DFT results

Task: estimate the r2SCAN result for ScCoAl [P-62m].
Answer: Sc 3d orbital occupancy per atom 1.9, EF-referenced center of mass of the occupied Sc 3d partial DOS -1.90 eV, Co 3d orbital occupancy per atom 8.0, EF-referenced center of mass of the occupied Co 3d partial DOS -1.66 eV, Al 3p orbital occupancy per atom 2.4 and EF-referenced center of mass of the occupied Al 3p partial DOS -2.91 eV

Q: What does r2SCAN give for Ba₅TaN₅ [Pbcm]?
A: The Ba 5p orbital occupancy per atom is 5.9, the centroid of the occupied Ba 5p PDOS (E_VBM = 0) is -12.59 eV, the Ta 5d orbital occupancy per atom is 3.2, the centroid of the occupied Ta 5d PDOS (E_VBM = 0) is -2.56 eV, the N 2p orbital occupancy per atom is 4.5 and the centroid of the occupied N 2p PDOS (E_VBM = 0) is -1.49 eV.

Task: estimate the r2SCAN+rVV10 result for Rb₃Sc₂USe₆ [C2/m].
Answer: Se 4p orbital occupancy per atom 4.9 and centroid of the occupied Se 4p PDOS (E_VBM = 0) -3.51 eV

Task: estimate the r2SCAN result for Pt₅Cu₇ [C222].
Answer: Pt 5d orbital occupancy per atom 9.1, EF-referenced center of mass of the occupied Pt 5d partial DOS -3.52 eV, Cu 3d orbital occupancy per atom 9.8 and EF-referenced center of mass of the occupied Cu 3d partial DOS -2.57 eV

Q: What does r2SCAN+U give for GaCrMoO₆ [P4₂nm]?
A: The Mo 4d orbital occupancy per atom is 3.2, the centroid of the occupied Mo 4d PDOS (E_VBM = 0) is -5.07 eV, the O 2p orbital occupancy per atom is 4.9 and the centroid of the occupied O 2p PDOS (E_VBM = 0) is -3.38 eV.

Task: estimate the r2SCAN result for ScPt2Ga [I4/mmm].
Answer: Sc 3d orbital occupancy per atom 1.9, EF-referenced center of mass of the occupied Sc 3d partial DOS -3.32 eV, Pt 5d orbital occupancy per atom 8.9, EF-referenced center of mass of the occupied Pt 5d partial DOS -4.17 eV, Ga 4s orbital occupancy per atom 1.2 and EF-referenced center of mass of the occupied Ga 4s partial DOS -7.52 eV

Q: What does r2SCAN give for Rb₂KMnH₆ [Fm-3m]?
A: The Rb 4p orbital occupancy per atom is 6.0, the centroid of the occupied Rb 4p PDOS (E_VBM = 0) is -12.61 eV, the K 3p orbital occupancy per atom is 6.0, the centroid of the occupied K 3p PDOS (E_VBM = 0) is -15.93 eV, the Mn 3d orbital occupancy per atom is 5.7 and the centroid of the occupied Mn 3d PDOS (E_VBM = 0) is -2.63 eV.

Q: What does r2SCAN give for ZrPdCuAl [P-3m1]?
A: The Al 3p orbital occupancy per atom is 2.5 and the EF-referenced center of mass of the occupied Al 3p partial DOS is -2.87 eV.

Q: What does r2SCAN+rVV10 give for CdSb2 [P43212]?
A: The Cd 4d orbital occupancy per atom is 10, the centroid of the occupied Cd 4d PDOS (E_VBM = 0) is -8.58 eV, the Sb 5s orbital occupancy per atom is 1.7, the centroid of the occupied Sb 5s PDOS (E_VBM = 0) is -9.09 eV, the Sb 5p orbital occupancy per atom is 3.7 and the centroid of the occupied Sb 5p PDOS (E_VBM = 0) is -2.32 eV.

Q: What does r2SCAN+U+rVV10 give for C₄H₁₆Cl₂CuN₄O₈ [P-1]?
A: The C 2p orbital occupancy per atom is 2.9, the centroid of the occupied C 2p PDOS (E_VBM = 0) is -5.37 eV, the O 2p orbital occupancy per atom is 4.7, the centroid of the occupied O 2p PDOS (E_VBM = 0) is -4.16 eV, the Cl 3p orbital occupancy per atom is 1.4 and the centroid of the occupied Cl 3p PDOS (E_VBM = 0) is -8.69 eV.

Q: What does r2SCAN give for FeRuSb₄ [P2/m]?
A: The Sb 5p orbital occupancy per atom is 3.3 and the EF-referenced center of mass of the occupied Sb 5p partial DOS is -3.32 eV.

Task: estimate the r2SCAN result for Li₂NpPuS₄ [P2/m].
Answer: S 3p orbital occupancy per atom 4.7 and centroid of the occupied S 3p PDOS (E_VBM = 0) -3.53 eV